First-principles data

* gas-phase reaction InH2(OiPr) → InH + iPrOH: transition-state theory on r2SCAN-D4//PBE0-D3(BJ) (remark: not checked against measurements) log10[k∞(200 °C)/s⁻¹] -4.8, log10[k∞(300 °C)/s⁻¹] -1.7, log10[k∞(400 °C)/s⁻¹] 0.5
* OH-terminated hexagonal La<sub>2</sub>O<sub>3</sub>(0001) at a coverage of 10.0 OH nm⁻², reaction OH* + BuSH → SBu* + H2O (BuSH = butanethiol), 1.20 nm² cell: r2SCAN+rVV10 (remark: the slab has a lower form; the surface has many forms, and lower ones may exist) interatomic distance across the newly formed La–S bond in the relaxed product 3.50 Å
* an isolated pair of neutral Si and Au atoms, lowest electronic state found, classical scattering by the repulsive part of the potential, by centre-of-mass energy: scalar-relativistic MP2 (remark: not checked against measurements) momentum transfer cross-section σ<sub>mt</sub> at a collision energy of 100 eV 4.00 Å², momentum transfer cross-section σ<sub>mt</sub> at a collision energy of 300 eV 2.53 Å², momentum transfer cross-section σ<sub>mt</sub> at a collision energy of 1000 eV 1.33 Å²
* clean W(110), O atom (bonded to C, and to 2 W of the surface; one of 2 alike) of intact adsorbed Mo(CO)6, coverage 0.88 per nm²: RPBE ΔSCF on r2SCAN+rVV10 geometries (remark: its lab check passed, but had no case like this; at best metastable, as a reacted form is lower) Fermi-referenced O 1s XPS binding energy calibrated to a single measured peak 531.41 eV
* TS2 of the aqueous SiH(OH)<sub>2</sub>-GeH<sub>3</sub> + F⁻ reaction (Si–Ge cleavage, cluster model of SiGe), 3 further explicit waters, etchant at 1 mol/L, associative path; at this point: Si-Ge breaks: ωB97M-V/SMD//B3LYP-D4 Wiberg bond index of the Si–Ge bond to the leaving group 0.34, intrinsic atomic orbital partial charge on the central silicon atom 1.60 e, intrinsic atomic orbital (IAO) charge of the departing germanium -0.29 e
* a free-standing (001) film of 6 cation layers cut from monoclinic (P21/c) ZrO2, at +1.5% biaxial strain, bare: r2SCAN+rVV10 (remark: this method missed its lab check) deviation of the cation interplanar spacing d_1,2 from its bulk value (planes indexed from the surface, averaged over the two film surfaces) 2.1 %, deviation of the cation interplanar spacing d_2,3 from its bulk value (planes indexed from the surface, averaged over the two film surfaces) 1.5 %, deviation of the cation interplanar spacing d_3,4 from its bulk value (planes indexed from the surface, averaged over the two film surfaces) 1.3 %
* an interstitial N2 molecule in amorphous In-Zn oxide (In:Zn = 1:5), at a site beside a void where it rests at charge 0 as an N2 molecule, with N bonded to Zn at 2.26 Å, and N bonded to Zn at 2.44 Å, Fermi level at the conduction band minimum, against N2 gas: DD-PBE0 (remark: a learned potential made the glass; not checked against measurements; without dispersion; one site in one model; includes a lasting rearrangement of the glass) defect formation energy E^f[X^q] for q = 0 1.68 eV
* In-Ga-O in the amorphous phase (In:Ga at. ratio 3:1), O atom (bonded to 4 In; 2.75 Å from the defect) at an O vacancy (charge +2; the missing O was bonded to 4 In; nearest metals In at 2.3 Å, In at 2.3 Å, In at 2.5 Å, In at 3.0 Å and In at 3.2 Å): r²SCAN (remark: such values missed their lab check; a learned potential made the glass; includes a lasting rearrangement of the glass) ¹⁷O quadrupolar coupling constant C_Q -2.10 MHz, asymmetry parameter of the nuclear quadrupole interaction 0.58
* hexagonal Y<sub>5</sub>Ir<sub>3</sub> (P6<sub>3</sub>/mcm, #193), r2SCAN structure: HSE06 + Boltzmann transport with a constant mean free path (remark: the same calculation in r2SCAN missed its lab check; the structure isn't fully relaxed; the mean Hall coefficient's sign depends on the scattering that is assumed) Hall carrier concentration n<sub>H</sub> at 295 K (from the magnitude of the mean R<sub>H</sub>) 1.98 ×10²² cm⁻³, ratio of Hall mobility to mean free path (in nm) at 295 K 0.995 cm²/Vs
* low quartz (SiO<sub>2</sub>), Mg-on-Si substitution adjacent to a vacant O site (Mg<sub>Si</sub>–Va<sub>O</sub>), charge -2, atom: Si with 3 O at 1.68 to 1.70 Å, 1.4 Å from the defect: r2SCAN ΔSCF (remark: such values missed their lab check; the frozen core may make Si's shifts 10 to 20% too large) binding-energy shift of the Si 2p photoemission peak from its position in the defect-free material -3.68 eV, initial-state Si 2p binding-energy shift with respect to the pristine crystal -3.17 eV, core-hole screening component of the silicon 2p XPS chemical shift vs. the defect-free crystal -0.51 eV
* monoclinic Ga<sub>2</sub>O<sub>3</sub>, interstitial Li atom (Li<sub>i</sub>), charge +1, no free-carrier scattering, 1e20 defects/cm³, averaged over directions: r2SCAN + T-matrix and Boltzmann transport (remark: this method missed its lab check on dopants that give free carriers; the defect's scattering is probably a little low) 200 K lattice thermal conductivity 25.6 W m⁻¹ K⁻¹, 400 K lattice thermal conductivity 12.1 W m⁻¹ K⁻¹, 600 K lattice thermal conductivity 8.04 W m⁻¹ K⁻¹
* amorphous InGaZnO4 of low density (5.24 g/cm³), O atom (of a hydroxyl; neighbours Zn at 1.98 Å (which has 4 O), In at 2.15 Å (5 O), In at 2.31 Å (4 O); H at 0.967 Å; 0.97 Å from the defect) at interstitial H (charge -1; as a hydroxyl; nearest metals Zn at 2.5 Å, In at 2.7 Å, In at 2.7 Å, Zn at 3.1 Å and In at 3.3 Å): r²SCAN (remark: such values missed their lab check; a learned potential made the glass; it may ionize in a larger cell; metals trap two of the electrons, and in HSE06 such forms are almost never as stable as charge +1; includes a lasting rearrangement of the glass) ¹⁷O quadrupolar coupling constant C_Q -6.69 MHz, asymmetry parameter of the nuclear quadrupole interaction 0.29
* Ti on Zr's site in free-standing monolayer 1T-ZrS2: dielectric-dependent range-separated hybrid r2SCAN (remark: such values missed their lab check) (0/-) thermodynamic transition level above the valence band edge 2.16 eV, (0/-) thermodynamic transition level below the conduction band edge 0.70 eV, vacuum-aligned ε(0/-1) -5.35 eV
* rutile TiO<sub>2</sub> (P4<sub>2</sub>/mnm, #136), Ru-on-Ti substitution (Ru<sub>Ti</sub>), with the pure elements as reservoirs: r2SCAN with HSE06 band edges (remark: not checked against measurements) defect formation energy with E<sub>F</sub> halfway between the VBM and CBM 6.66 eV, ground-state defect charge for E<sub>F</sub> − E<sub>V</sub> = E<sub>g</sub>/2 1 e
* amorphous indium gallium zinc oxide with an atomic ratio of In:Ga:Zn = 5:1:6, O atom (bonded to 1 In, 1 Ga and 2 Zn; 2.67 Å from the defect) at an O vacancy holding one H (charge +1; as H on metal; the missing O was bonded to 1 In, 1 Ga and 1 Zn; nearest metals Zn at 1.8 Å, Ga at 2.0 Å, In at 2.7 Å, Zn at 3.3 Å and Zn at 3.4 Å): r²SCAN (remark: not checked against measurements; a learned potential made the glass; without the cell's charged background, about 0.2 eV higher per unit of positive charge; with the core hole its sign may differ) O 1s BE shift (initial state only) vs. mean O BE of the defect-free film 0.37 eV, O 1s binding energy shift in the initial-state approximation, relative to the same atom without the defect 0.13 eV
* Li and B co-doped wurtzite ZnO (4.17% and 4.17% of cation sites, respectively), stress-free, one quasi-random Zn44Li2B2O48 cell: HSE (remark: not checked against measurements) longitudinal wave velocity along the c axis at constant electric displacement 6.47 km s⁻¹
* the reaction Si(CH3)3(N(C(CH3)(NCH3))(CH3))* → Me-amd* + Si(CH3)3* on Cu(111), Me-amd: N,N'-dimethylacetamidinate: harmonic transition-state theory on rev-vdW-DF2 (remark: this method missed its lab check on barriers) log10(k<sub>1</sub>/s⁻¹), forward step, T = 200 °C -1.8, log10(k<sub>1</sub>/s⁻¹), forward step, T = 300 °C 0.5, log10(k<sub>1</sub>/s⁻¹), forward step, T = 400 °C 2.2, log10 of the reverse rate constant in s⁻¹ at 300 °C, per site at unit coverages -0.7, log₁₀ of the surface reaction probability per collision from the gas phase at 300 °C -10.7
* ionizing electron–La(OH)<sub>3</sub> collision in the gas phase that yields the La(OH)<sub>2</sub> cation, a neutral OH fragment and 2 free electrons: r2SCAN-D4//ωB97X-D3(BJ) (remark: not checked against measurements) 0 K thermochemical threshold energy 9.96 eV
* cubic Mo (Im-3m, #229), Sn_Mo at the unstable stacking fault along the 1/2[11-1] slip path on (112): r²SCAN (remark: not checked against measurements) E<sub>seg</sub> at the site nearest the fault plane, negative for binding -0.816 eV
* orthorhombic LaPd (Cmcm, #63), r2SCAN structure, axes a < c < b: r2SCAN with spin–orbit coupling + Boltzmann transport with a constant mean free path (remark: the same calculation in r2SCAN missed its lab check) ordinary low-field Hall coefficient R<sub>H</sub> for B ∥ a at 295 K (negative for electrons) -1.96 ×10⁻¹⁰ m³/C, 295 K ordinary Hall coeff. (low field, B along b, − for electrons, + for holes) 0.270 ×10⁻¹⁰ m³/C, normal Hall coefficient at 295 K in a weak magnetic field parallel to c (negative for n-type conduction) -0.430 ×10⁻¹⁰ m³/C, directionally averaged low-field Hall coefficient R<sub>0</sub> at T = 295 K -0.708 ×10⁻¹⁰ m³/C
* isolated Fe⁰–Pd⁰ atom pair, lowest electronic state found, relative to the separate atoms: scalar-relativistic LDA (remark: not checked against measurements) E<sub>int</sub> at R = 1.3 Å 24.49 eV, E<sub>int</sub> at R = 1.4 Å 13.86 eV, E<sub>int</sub> at R = 1.5 Å 7.135 eV, E<sub>int</sub> at R = 1.6 Å 2.680 eV, E<sub>int</sub> at R = 1.8 Å -1.795 eV, E<sub>int</sub> at R = 2 Å -3.246 eV
* GaAs (F-43m, #216), ordered alloy formed by replacing 1 out of every 8 Ga atoms with Y, neutral Ga7YAs8 cell of symmetry F-43m: GGA-PBEsol mean a-axis lattice parameter in terms of the host cell 5.775 Å
* a-Si<sub>3</sub>N<sub>4</sub> with 4.3 NH<sub>2</sub>/nm² and 4.3 NH/nm², reaction Ru(tmm)(CO)3 → Ru(tmm)(CO)2* + CO (Ru(tmm)(CO)3 = tricarbonyl(trimethylenemethane)ruthenium) at a full inhibitor layer of 2,2,6,6-tetramethyl-3,5-heptanedione (enol) (bound by Hthd + NH2* → C11H19O2* + NH3; 1.7 per nm²), less one molecule per cell,, 1.16 nm² cell: rev-vdW-DF2//r2SCAN+rVV10 (remark: not checked against measurements; its edge-sharing tetrahedra may be unusually reactive; one patch of a glass that a learned potential made; the reference layer relaxed to a lower form; the slab has a lower form) saddle-point energy relative to the isolated reactants 1.25 eV, activation energy E<sub>a</sub> referenced to the adsorbed state 1.88 eV, ΔE‡ shift of the TS level by the inhibitor (inhibited − uninhibited, best site on each) 0.27 eV, reaction energy before product desorption, relative to the separated reactants 0.75 eV, reaction energy including product desorption, relative to the separated reactants 0.99 eV
* gaseous ZrF4(CO), name: carbonyltetrafluorozirconium: PBE0-D3(BJ)//ωB97X-D3(BJ) (remark: not checked against measurements; DFT may falsely share the charge between the ion's pieces) adiabatic ionization energy (AIE) with the cation as a loose complex of fragments 11.92 eV